Crystal & Space group & Theory & Result \\
\hline
K2SnGeBr6 & R3 & GGA-PBEsol & density 3.687 g/cm³; mean distance to the nearest neighbour 2.887 Å; lattice constant a 7.758 Å; lattice constant c 19.41 Å; mean distance from the K site to its 6 nearest neighbours 3.350 Å \\
VNi5 & Cmmm & r²SCAN & density 8.905 g/cm³; mean distance to the nearest neighbour 2.446 Å; lattice constant a 3.497 Å; lattice constant b 10.40 Å; lattice constant c 3.531 Å; mean distance from the Ni site to its 12 nearest neighbours 2.476 Å \\
ZrTaNb & I4mm & GGA-PBEsol & density 10.59 g/cm³; mean distance to the nearest neighbour 2.836 Å; lattice constant a 3.339 Å; lattice constant c 10.27 Å; mean distance from the Zr site to its 14 nearest neighbours 3.137 Å \\
TiNbMoCu & F$\bar{4}$3m & r²SCAN & density 8.031 g/cm³; mean distance to the nearest neighbour 2.722 Å; lattice constant a 6.286 Å; mean distance from the Cu site to its 8 nearest neighbours 2.722 Å \\